CdMn$_{3}$Te$_{4}$ [R3m], +2.4% biaxial (0001) strain at constant perpendicular cell length | SevenNet-0 (machine-learned potential) | E$_{strained}$ − E$_{unstrained}$: 9.292 meV per atom | half-trace of the in-plane stress tensor (compression negative): 1.818 GPa